- baddeleyite-type hafnia, La dopant on a Hf site, total spin moment of 1 μB in the 0 charge state and 0 μB in the -1 charge state: DD-r2SCAN (remark: the host also self-traps holes; from an extrapolated curve; such barriers missed their lab check, and real ones can be far lower) classical barrier to hole trapping by the defect in charge state -1, from configuration-coordinate curves 0.00 eV, activation barrier for capture of a hole at charge -1, Marcus model 0.01 eV